## GeNiTi (space group No. 62), +2.4% biaxial strain in the (010) plane
BLYP results
energy relative to the unstrained cell: 11.20 meV/atom
mean in-plane stress, positive in tension: 4.919 GPa

## Fe₂Ni₄PdPt (space group No. 47), -2% biaxial strain in the (001) plane
EAM (force field) results
energy relative to the unstrained cell: 4.665 meV/atom
mean in-plane stress, positive in tension: -3.320 GPa

## Cu₄Ni₃ (space group No. 12), +0.5% uniaxial strain along [010]
MEAM (force field) results
energy relative to the unstrained cell: 0.163 meV/atom
uniaxial stress, positive in tension: 0.903 GPa

## ordered Hf₀.₅Zr₀.₅O₂ (space group No. 88), +3% biaxial strain in the (001) plane
DFT (r2SCAN) results
energy relative to the unstrained cell: 34.71 meV/atom
mean in-plane stress, positive in tension: 16.24 GPa

## rhombohedral arsenic, -2.4% uniaxial strain along [1-100]
PBE+D3(BJ) results
energy relative to the unstrained cell: 4.068 meV/atom
uniaxial stress, positive in tension: -2.678 GPa

## wurtzite CdSe (space group P63mc), +3% uniaxial strain along [0001]
DFT (PBEsol) results
energy relative to the unstrained cell: 4.373 meV/atom
uniaxial stress, positive in tension: 1.828 GPa

## AlCu (space group No. 187), -2% uniaxial strain along [1-100]
MACE-MPA-0 (machine-learned potential) results
energy relative to the unstrained cell: 2.176 meV/atom
uniaxial stress, positive in tension: -2.620 GPa

## MgGeN₂ (magnesium germanium nitride) (space group No. 166), +2% biaxial strain in the (0001) plane
MACE-MPA-0+D3(BJ) (machine-learned potential) results
energy relative to the unstrained cell: 12.19 meV/atom
mean in-plane stress, positive in tension: 9.714 GPa